Within PBEsol, L12 Pt3Y (biaxial ε∥ = -1%, (001) plane) is found to have a density of 16.87 g/cm³, a mean distance to the nearest neighbour of 2.843 Å, a shortest distance from Pt to its first shell of neighbours of 2.843 Å, a longest distance from Pt to its first shell of neighbours of 2.873 Å and a strain normal to the (001) plane of 1.049 %. Within PBEsol, bct In (biaxial ε∥ = +0.5%, (001) plane) is found to have a density of 7.426 g/cm³, a mean distance to the nearest neighbour of 3.276 Å and a strain normal to the (001) plane of -0.690 %. Experimentally, unstrained In (face-centred tetragonal, I4/mmm) has a density of 7.31 g/cm³ (293 K). Within r2SCAN, InCuAu2 (P-6m2) is found to have a density of 13.54 g/cm³, a mean distance to the nearest neighbour of 2.743 Å, a lattice constant a of 3.015 Å, a lattice constant c of 8.914 Å and a mean distance from the Au site to its 12 nearest neighbours of 2.923 Å. Within PBEsol, rock-salt BaTe (ε_[110] = +0.75%, uniaxial) is found to have a density of 5.230 g/cm³, a mean distance to the nearest neighbour of 3.473 Å, a shortest distance from Ba to its first shell of neighbours of 3.473 Å, a longest distance from Ba to its first shell of neighbours of 3.480 Å and a mean transverse strain of -0.239 %. Measurements on unstrained BaTe (Fm-3m) find a density of 5.13 g/cm³ (298 K). rock-salt ScBi (Fm-3m) was studied in PBEsol, where its density equals 8.045 g/cm³, its mean distance to the nearest neighbour equals 2.970 Å, its lattice constant a equals 5.941 Å and its mean distance from the Bi site to its 6 nearest neighbours equals 2.970 Å. Experimentally, it has a = 5.95 Å (NaCl type). AlCuIr (F-43m) was studied in PBEsol, where its density equals 10.50 g/cm³, its mean distance to the nearest neighbour equals 2.440 Å, its lattice constant a equals 5.634 Å and its mean distance from the Ir site to its 4 nearest neighbours equals 2.440 Å. Within PBEsol, PdHf2 (I4/mmm) is found to have a density of 13.64 g/cm³, a mean distance to the nearest neighbour of 2.851 Å, a lattice constant a of 3.258 Å, a lattice constant c of 10.63 Å and a mean distance from the Pd site to its 12 nearest neighbours of 2.987 Å. As measured, PdHf2 (I4/mmm) has a = 3.251, c = 11.061 Å (C11b). Within PBEsol, ZrInN2 (P4/nmm) (2 + 2 superlattice) is found to have a density of 7.934 g/cm³, a mean distance to the nearest neighbour of 2.277 Å, a lattice constant a of 3.218 Å, a lattice constant c of 9.461 Å, a mean distance from Zr to its 6 nearest neighbours of 2.307 Å and a mean distance from In to its 6 nearest neighbours of 2.306 Å.